1. chalcopyrite CuBSe2, electron carriers: r2SCAN with spin–orbit coupling maximum PF/τ at 300 K 11 ×10¹⁰ W/(m K² s), maximum PF/τ at 600 K 37 ×10¹⁰ W/(m K² s), maximum PF/τ at 900 K 72 ×10¹⁰ W/(m K² s)
2. ordered Mg0.5Hg0.25Zn0.25Se in I-42m, mobile holes (h⁺): HSE06 with spin–orbit coupling Seebeck coefficient at 600 K and a carrier concentration of 1e+18 cm⁻³ 643 μV/K, Seebeck coefficient at 600 K and a carrier concentration of 1e+19 cm⁻³ 445 μV/K, Seebeck coefficient at 600 K and a carrier concentration of 1e+20 cm⁻³ 255 μV/K, Seebeck coefficient at 600 K and a carrier concentration of 1e+21 cm⁻³ 107 μV/K
3. Ba5SnTe6 in C2/m: r2SCAN+rVV10 one-dimensional rms displacement of Ba atoms at 0 K 0.042 Å, one-dimensional rms displacement of Sn atoms at 0 K 0.055 Å, one-dimensional rms displacement of Te atoms at 0 K 0.044 Å
4. AgMg2GaTe4 in I-42m, at 300 K: r2SCAN+rVV10 phonon thermal conductivity 2.6 W/mK, lattice thermal conductivity κ_pure of isotopically pure material 2.6 W/mK, κ_ph with boundary scattering for 100 nm grains 1.4 W/mK, lattice thermal diffusivity 2.1 mm²/s, isochoric volumetric heat capacity 1.24 MJ/(m³ K), heat-capacity-weighted anharmonic linewidth (% of frequency) 1.5
5. La3ZnAlS7 in P63, T/K = 300: r²SCAN third-order force as a percentage of the second-order force for classical thermal displacements 18, four-phonon percentage of the total scattering rate of heat-carrying phonons 7, wave-like tunneling share of κ_L in percent 11
6. Ti3Pd5 in P4/mmm: r²SCAN (remark: has imaginary modes) largest imaginary phonon frequency -47 cm⁻¹, highest phonon frequency ω_max 297 cm⁻¹
7. BaIn2O4 in P21/m, electron carriers: r2SCAN with spin–orbit coupling maximum PF/τ at 300 K 2.4 ×10¹⁰ W/(m K² s), maximum PF/τ at 600 K 6.7 ×10¹⁰ W/(m K² s), maximum PF/τ at 900 K 12 ×10¹⁰ W/(m K² s)
8. BaGeTeO6 in P-6c2: r²SCAN (remark: signs depend on the cell's orientation) piezo coefficient d22 -0.8 pC/N
9. La3ReO8 in Cmcm: r²SCAN (remark: has imaginary modes; without LO-TO splitting) highest phonon wavenumber at q = 0 (without LO–TO splitting) 841 cm⁻¹
10. WTe2 in P-6m2, T/K = 300: r2SCAN+rVV10 median MFP of heat-carrying phonons 150 nm, median speed of heat-carrying phonons 2.2 km/s, median phonon lifetime (heat-carrying modes) 60 ps
11. Au2B2Se3S in C2: HSE06 high-frequency dielectric constant 9.18, RI 3.03, optical birefringence 0.201, normal-incidence reflectance below the band gap 0.254, electronic contribution to the polarizability 25.3 Å³ per formula unit
12. Ag2MgSnSe4 in I-4: HSE06 with spin–orbit coupling Seebeck coefficient S_a of the undoped material at 900 K -539 μV/K, undoped c-axis Seebeck coefficient at 900 K -502 μV/K
13. BaLaAgTe2Se in Cmcm, at 300 K: r2SCAN+rVV10 frequency ω at which the normalized cumulative κ_L of 100 nm grains reaches 50% 38 cm⁻¹, frequency ω at which the normalized cumulative κ_L of 100 nm grains reaches 90% 92 cm⁻¹
14. β-GaSe in P63/mmc: r2SCAN+rVV10 heat capacity per unit mass at 300 K 0.317 J/(g K)
15. C14 TiZn2 in P63/mmc: PBEsol ħω_p (majority spin) 1.7 eV, Fermi-level DOS of majority-spin electrons 0.16 per eV per atom, λ_ep for majority-spin carriers 0.22, electron–phonon transport coupling constant λ_tr for majority-spin carriers 0.22, ω_p for minority-spin electrons 2.3 eV, minority-spin DOS at E_F 0.38 per eV per atom
16. x-Ca2SiO4 in P21/c: r²SCAN phonon free energy at 50 K 76 meV atom⁻¹, phonon free energy at 100 K 75 meV atom⁻¹, phonon free energy at 200 K 66 meV atom⁻¹, phonon free energy at 298 K 50 meV atom⁻¹, phonon free energy at 600 K -31 meV atom⁻¹, phonon free energy at 1000 K -194 meV atom⁻¹